Computed values

compound  system  theory  remark  transition level above valence band of monoclinic HfO2 (+2/0) [eV]
V_O with 2 Y on 2 neighbouring Hf sites near the m-HfO2(001)/a-SiO2 interface  0.2 Å inside the m-HfO2 layer, measured from interface 1  r2SCAN  one site in one model; one charge is only metastable; the defect moves or rebonds away from this site; involves a charge at which the stack's own anions bond to each other; the same calculation in HSE06 missed its lab check  -0.18